First-principles data

YMoN₃ (space group Ama2) by HSE06 => E_f -0.93 eV/atom
ordered LaAgZn₀.₅Hg₀.₅Ga₂ (space group C222) by PBEsol+D3(BJ) (remark: doubtful: it includes the strain energy of another functional's geometry) => E_f -0.49 eV/atom
Ta4GaGeC2 (space group P-6m2) by PET-OMat-S (machine-learned potential) => E_f -0.54 eV/atom
Li₃AgTe (space group P6₃/m) by PBEsol => E_f -0.45 eV/atom
CaCdBi (space group I4/mmm) by BEEF-vdW => E_f -0.47 eV/atom
SrGaSi (space group Pmmm) by MACE-MPA-0 (machine-learned potential) => E_f -0.47 eV/atom
ReO3-type calcium hexafluorozirconate by PET-MAD-S 1.6 (machine-learned potential) => E_f -4.13 eV/atom
Sn₃TeSe₅ (space group P3m1) by BEEF-vdW => E_f -0.28 eV/atom
Mg₂CuSi₂ (space group P4/mbm) by PET-OMAD-S (machine-learned potential) => E_f -0.11 eV/atom
Al₂Si₂SO₅ (space group Cm) by r²SCAN => E_f -2.53 eV/atom
IrCoSi₂ (space group P2₁) by r²SCAN => E_f -0.52 eV/atom
CsK4F5 (space group C2/m) by PBEsol+D3(BJ) => E_f -3.05 eV/atom
Li3BiS4 (space group I-42m) by r2SCAN+SOC => E_f -0.84 eV/atom
Au₃InBi₂ (space group I4/mmm) by LDA => E_f -0.04 eV/atom
ordered In₀.₄Ga₀.₆P₀.₄Sb₀.₆ (space group R3m) by LDA => E_f -0.11 eV/atom
AlP (space group P42/mnm) by PET-OMAD-S (machine-learned potential) => E_f -0.50 eV/atom; vs measured: AlP (F-43m): formation enthalpy -166.5 kJ/mol (single crystal, 298 K)
W₂B₃ (space group Imm2) by AM05 => E_f -0.37 eV/atom
Ba2Zn2SiSn (space group P-6m2) by HSE06 => E_f -0.49 eV/atom
Hf6Nb2MoIn3 (space group Cmmm) by PET-OMat-S (machine-learned potential) => E_f -0.16 eV/atom
SrTiPt2Ga (space group I-4m2) by rVV10 (remark: doubtful: it includes the strain energy of another functional's geometry) => E_f -0.79 eV/atom
K₂BaPtO₄ (space group I-4m2) by MACE-MPA-0 (machine-learned potential) => E_f -1.58 eV/atom
CCl4 (space group I-42m) by SCAN+rVV10 => E_f -0.32 eV/atom
InAlO₃ (space group R3c) by LDA => E_f -2.63 eV/atom
ordered LiAlSe₁.₅Te₀.₅ (space group C2) by LDA => E_f -0.97 eV/atom